Calculated properties

Formula; Case; Functional; Remark; Vacuum-level shift ΔE_vac from the unmodified surface, with the slab-interior potential as reference [eV]
rearranged configuration of a-Si₃N₄ with surface NH₂ and NH after HF adsorption at 0.9 molecules/nm²; cell area 1.16 nm²; HSE06//r2SCAN+rVV10; "a rebuilt layer, which a real surface needn't reach; one patch of a glass that a learned potential made"; -0.18
H-terminated Si(110) (one H per top Si atom) with 2.4 HCl per nm² adsorbed; cell area 1.25 nm²; r2SCAN+rVV10; "a rebuilt layer, which a real surface needn't reach; this method missed its lab check on level shifts"; 0.33